DFT results

* amorphous HfO2 with 6.7 OH groups/nm², N atom (in C7H11HfN; bonded to 2 C and Hf, and to Hf of the surface) of the adsorbed product of the step O-H* + O-Hf(C5H5)(NMe2)2* → (O)2Hf(C5H5)(NMe2)* + HNMe2 (earlier: HfCp(NMe2)3 binds at O-H and loses NMe2 as HNMe2), adsorbate coverage of 0.84 per nm²: PBEsol ΔSCF on r2SCAN+rVV10 geometries (remark: its lab check passed, but had no case like this; one small patch, and a learned potential made the glass; the product may have lower forms) N 1s BE (vs. E_vac of the adsorbate-free surface, one-point calibration to experiment) 402.61 eV
* β-Si3N4(0001) with 6.0 OH and 6.0 NH per nm², N atom (in C12H33N4Zr; bonded to 2 C and Zr; one of 3 alike) of reacted Zr(NEtMe)4 (turned into C12H33N4Zr (with H from the slab, on O)), coverage 0.67 per nm²: r2SCAN ΔSCF on r2SCAN+rVV10 geometries (remark: its lab check passed, but had no case like this; the surface is metastable, as it has a lower form; other products may be lower) N 1s BE (vs. E_vac of the adsorbate-free surface, one-point calibration to experiment) 402.71 eV, N 1s binding energy shift relative to the substrate peak -0.11 eV, N 1s BE shift from the substrate line (initial-state part only) -0.28 eV, screening component of the substrate-referenced nitrogen 1s binding-energy shift 0.17 eV